HfFeIr2Co2Ga2 in P-4m2 by HISS -> theoretical band-gap energy 0.00 eV
B2Al5As4Bi3 in R3m, at 4 GPa by HSE06 -> theoretical band-gap energy 0.00 eV
Cs2PoBr6 in Fm-3m, #225 by r²SCAN+SOC -> theoretical band-gap energy 2.00 eV
La3Ni2N3P2 in I4/mmm, #139 by MS-PBEl -> theoretical band-gap energy 0.00 eV
MgSnBi2 in I-42d, #122, at 6 GPa by HSE06 -> theoretical band-gap energy 0.29 eV
CaCu in Pm-3m, #221, lattice parameters set to CaZn values by LAK -> theoretical band-gap energy 0.00 eV
Cs3MoO3H3 in R3, #146, lattice parameters set to Cs3MoO3F3 values by TM -> theoretical band-gap energy 2.88 eV
CdHfN2 in P3m1, #156, lattice parameters set to ZnHfN2 values by LDA -> theoretical band-gap energy 1.94 eV
V5W2Cr in I4/mmm, #139, at 3 GPa by rMS-RPBEl -> theoretical band-gap energy 0.00 eV
HfRh4In2Si in P4/mmm, #123, -2% isotropic strain within the (001) plane by HSE06 -> theoretical band-gap energy 0.00 eV
MgY2Cu2 in P4/mbm, #127 by r²SCAN+D3(BJ) -> theoretical band-gap energy 0.00 eV
Ba3Sc4O9 in R-3, -1% biaxial strain in the (0001) plane by r2SCAN (remark: doubtful: the cell's symmetry or starting geometry may have kept it from a lower structure) -> theoretical band-gap energy 3.95 eV